We ran DFT-PBEsol on Al1 N2 Sc1 in No. 12 and found that its heat of formation is -1.60 eV atom⁻¹. When a two-dimensional structure of α-silver difluoride in No. 61 (1 layer thick) is calculated with PBE+D3(BJ), the heat of formation is -0.95 eV atom⁻¹. When Bi2S2Se in P2/m is calculated with MACE-MPA-0+D3(BJ) (machine-learned potential), the heat of formation is -0.48 eV atom⁻¹. When Ge3 N8 Si3 in No. 166 is calculated with SevenNet-0 (machine-learned potential), the heat of formation is -0.42 eV atom⁻¹. When B1 Rb1 S3 in No. 14 is calculated with DFT (LDA), the heat of formation is -0.89 eV atom⁻¹. We ran DFT (r2SCAN) on a two-dimensional structure of Bi2 Sb4 Te9 and found that its heat of formation is -0.16 eV atom⁻¹. When O12 Si3 Ti2 Zr1 in No. 1 is calculated with DFT (r2SCAN) (remark: doubtful: it includes the strain energy of another functional's geometry), the heat of formation is -3.16 eV atom⁻¹. When Bi1 Sb3 Se4 Te2 in No. 6 is calculated with r²SCAN+D3(BJ), the heat of formation is -0.24 eV atom⁻¹. When NbTa3O8 in P2/m is calculated with DFT-PBE, the heat of formation is -2.59 eV atom⁻¹. We ran PBE+D3(BJ) on Bi2S3 in R-3m and found that its heat of formation is -0.48 eV atom⁻¹. In experiments on Bi2S3 (Pnma), the formation enthalpy is -143 kJ/mol (298 K). When SnBiSbTe4 in R3m is calculated with PET-OMat-S (machine-learned potential) (remark: doubtful: it includes the strain energy of another functional's geometry), the heat of formation is -0.21 eV atom⁻¹. We ran DFT (r2SCAN) on AlNbO4 (aluminium niobate) in No. 30 (remark: doubtful: it includes the strain energy of another functional's geometry) and found that its heat of formation is -3.05 eV atom⁻¹. We ran DFT (LDA) on ferroelectric lithium tantalate (remark: doubtful: it includes the strain energy of another functional's geometry) and found that its heat of formation is -3.05 eV atom⁻¹. As measured, it has a formation enthalpy of -1419.2 kJ/mol (hexagonal, 298 K). We ran PBEsol+D3(BJ) on Al1 Ga1 O3 in No. 161 and found that its heat of formation is -2.55 eV atom⁻¹. We ran MACE-MPA-0 (machine-learned potential) on a two-dimensional structure of S4 Sc4 Se1 Te1 and found that its heat of formation is -1.56 eV atom⁻¹. When C5 Ge3 Si4 Sn4 in No. 6 is calculated with LAK (remark: doubtful: it includes the strain energy of another functional's geometry), the heat of formation is 0.54 eV atom⁻¹. When O7 Sc2 Si1 Ti1 in No. 8 is calculated with DFT-PBE (remark: doubtful: it includes the strain energy of another functional's geometry), the heat of formation is -3.19 eV atom⁻¹. We ran DFT-PBE on WSeS in C2/m (remark: doubtful: it includes the strain energy of another functional's geometry) and found that its heat of formation is -0.69 eV atom⁻¹. We ran PET-MAD-S 1.6 (machine-learned potential) on Ge1 Hf1 Si1 Zr1 in No. 31 and found that its heat of formation is -0.84 eV atom⁻¹. We ran r²SCAN+D3(BJ) on Ga1 In1 S1 Se1 in No. 160 and found that its heat of formation is -0.70 eV atom⁻¹. We ran MACE-MPA-0+D3(BJ) (machine-learned potential) on Hf3 O16 Si2 Zr3 in No. 22 and found that its heat of formation is -3.50 eV atom⁻¹. We ran DFT-PBEsol on B1 Co1 Ni3 Y1 in No. 21 and found that its heat of formation is -0.46 eV atom⁻¹. We ran PET-MAD-S 1.6 (machine-learned potential) on AgCuIn4 in I422 and found that its heat of formation is -0.01 eV atom⁻¹. When Al6 As3 P2 Sb1 in No. 8 is calculated with DFT-PBE (remark: doubtful: it includes the strain energy of another functional's geometry), the heat of formation is -0.47 eV atom⁻¹.